Calculated properties

Within MS1, Ti7AlN2 [Fm-3m] is found to have an E_form of -0.87 eV per atom.